Calculated properties

r²SCAN+rVV10 gives rhombohedral magnesium telluride (MgTe) in #160 (at 300 kelvin) a phonon thermal conductivity in the a direction inside one 100 nm grain of 5.4 W/(m K), a lattice thermal conductivity along the b axis within a single 100 nm grain of 5.4 W/(m K) and an intragranular κ_lat along the c axis (grain size 100 nm) of 4.9 W/(m K).